First-principles data

crystal	case	functional	remark	result
phosphosilicate glass with one P to eight Si (modelled as Si32P4O74)	one Xe atom, at one cell's bottleneck, centred 2.83 Å from the nearest atom of the undisturbed glass, closest contact Xe to O 3.06 Å	PBE0-D3(BJ) on r²SCAN+rVV10 geometries	not checked against measurements; the glass is a bond-switching model; bonds of the glass change; the gas only turns or shifts at the saddle; counted from a lower form of the glass	barrier to permeation (highest point of the easiest path through the glass, relative to the free gas) 2.02 eV; barrier to diffusion (highest point of the easiest path through the glass, relative to the lowest site) 2.14 eV
amorphous SiN:H network in which H makes up 20% of the atoms (Si44N62H26 cell)	one Ne atom, at one cell's bottleneck, in a ring of 6 Si and 6 N atoms, centred 1.18 Å from the nearest atom of the undisturbed glass, closest contact Ne to H 1.85 Å	PBE0-D3(BJ) on r²SCAN+rVV10 geometries	not checked against measurements; the glass is a bond-switching model	barrier to permeation (highest point of the easiest path through the glass, relative to the free gas) 1.94 eV; barrier to diffusion (highest point of the easiest path through the glass, relative to the lowest site) 2.04 eV
Si2N2O in non-crystalline form	one triplet O2 molecule, at one cell's bottleneck, centred 1.92 Å from the nearest atom of the undisturbed glass, closest contact O to Si 1.99 Å	r²SCAN on r²SCAN+rVV10 geometries	not checked against measurements; a learned potential made the glass; the search can miss sites where the gas takes an electron or reacts; for the intact gas, which may also react with the glass; the gas reacts beyond the saddle; the gas is partly an ion, which semilocal DFT favours; some of the gas's spin passes to the glass	barrier to permeation (highest point of the easiest path through the glass, relative to the free gas) 2.68 eV; barrier to diffusion (highest point of the easiest path through the glass, relative to the lowest site) 2.79 eV
hydrogenated amorphous carbon (a-C:H) with 36% H (modelled as C96H54)	one Kr atom, at one cell's bottleneck, in a ring of 21 C atoms, centred 1.72 Å from the nearest atom of the undisturbed glass, closest contact Kr to H 2.11 Å	r²SCAN on r²SCAN+rVV10 geometries	not checked against measurements; the glass is a bond-switching model	barrier to permeation (highest point of the easiest path through the glass, relative to the free gas) 3.16 eV; barrier to diffusion (highest point of the easiest path through the glass, relative to the lowest site) 2.29 eV
SiO2 in non-crystalline form	one NH3 molecule, at one cell's bottleneck, in a ring of 12 Si and 12 O atoms, centred 2.2 Å from the nearest atom of the undisturbed glass, closest contact H to O 2.10 Å	rev-vdW-DF2 on r²SCAN+rVV10 geometries	not checked against measurements; a learned potential made the glass; a lower path may be missing	barrier to permeation (highest point of the easiest path through the glass, relative to the free gas) 0.62 eV; barrier to diffusion (highest point of the easiest path through the glass, relative to the lowest site) 1.36 eV
borophosphosilicate glass with three B and two P to 14 Si (modelled as Si28B6P4O75)	one NH3 molecule, at one cell's bottleneck, in a ring of 9 Si, 1 P and 10 O atoms, centred 2.12 Å from the nearest atom of the undisturbed glass, closest contact H to O 1.93 Å	r²SCAN on r²SCAN+rVV10 geometries	not checked against measurements; the glass is a bond-switching model; a lower path may be missing	barrier to permeation (highest point of the easiest path through the glass, relative to the free gas) 0.82 eV; barrier to diffusion (highest point of the easiest path through the glass, relative to the lowest site) 1.56 eV
hydrogenated a-SiCN containing 39 atom % H (Si36N22C28H54 supercell)	one H2O molecule, at one cell's bottleneck, centred 1.94 Å from the nearest atom of the undisturbed glass, closest contact H to H 1.90 Å	rev-vdW-DF2 on r²SCAN+rVV10 geometries	not checked against measurements; the glass is a bond-switching model; for the intact gas, which may also react with the glass	barrier to permeation (highest point of the easiest path through the glass, relative to the free gas) 0.09 eV; barrier to diffusion (highest point of the easiest path through the glass, relative to the lowest site) 0.68 eV
hydrogenated a-SiCN containing 21 atom % H (Si46N32C26H28 supercell)	one Ne atom, at one cell's bottleneck, in a ring of 9 Si, 4 C and 5 N atoms, centred 1.45 Å from the nearest atom of the undisturbed glass, closest contact Ne to H 1.82 Å	r²SCAN+rVV10	not checked against measurements; the glass is a bond-switching model	barrier to permeation (highest point of the easiest path through the glass, relative to the free gas) 1.00 eV; barrier to diffusion (highest point of the easiest path through the glass, relative to the lowest site) 1.13 eV; zero-point correction to the barrier to permeation 0.03 eV
OSG network (SiCOH) of composition Si30C10O55H30 with a third as many CH3 groups as silicon atoms	one He atom	PBE0-D3(BJ) on r²SCAN+rVV10 geometries	not checked against measurements; the glass is a bond-switching model; in some cells the top is approximate, as no saddle converged, or what the saddle joins is unconfirmed	barrier to permeation (highest point of the easiest path through the glass, relative to the free gas, median over 5 cells) 0.11 eV; barrier to diffusion (highest point of the easiest path through the glass, relative to the lowest site, median over 5 cells) 0.16 eV
organosilicate glass (SiCOH) with 25% of the bridging O atoms replaced by CH2 (Si32C16O48H32 supercell)	one NO molecule	PBE0-D3(BJ) on r²SCAN+rVV10 geometries	not checked against measurements; the glass is a bond-switching model; the search can miss sites where the gas takes an electron or reacts	barrier to permeation (highest point of the easiest path through the glass, relative to the free gas, median over 5 cells) 0.46 eV
amorphous SiOₓ with x = 1.5 (modelled as Si44O66)	one H2O molecule	PBE0-D3(BJ) on r²SCAN+rVV10 geometries	not checked against measurements; the glass is a bond-switching model	barrier to permeation (highest point of the easiest path through the glass, relative to the free gas, median over 5 cells) 0.32 eV; barrier to diffusion (highest point of the easiest path through the glass, relative to the lowest site, median over 5 cells) 0.91 eV
amorphous HfSiO4	one Ne atom	PBE0-D3(BJ) on r²SCAN+rVV10 geometries	not checked against measurements; a learned potential made the glass; in some cells the top is approximate, as no saddle converged	barrier to permeation (highest point of the easiest path through the glass, relative to the free gas, median over 5 cells) 0.96 eV; barrier to diffusion (highest point of the easiest path through the glass, relative to the lowest site, median over 5 cells) 1.00 eV